Computed values

Within PBEsol, SnRaCl$_5$F (Cm) (remark: doubtful: the cell and its end members may not have kept one structure) is found to have an enthalpy of mixing ΔH$_{mix}$ from the R$\bar{3}$ end members RaSnF$_6$ and RaSnCl$_6$ of 0.976 meV/atom.